Calculated properties

Calculations on RbReNCl5 (space group P-1) with r2SCAN+rVV10 yield a total magnetic moment per atom of 0.00 Bohr magnetons per atom.

With r2SCAN+U, we obtain for BiMnO3 (space group C2/c) a total magnetic moment per atom of 0.80 Bohr magnetons per atom. Experimentally, it has a saturation moment per atom of 0.72 μB (monoclinic perovskite).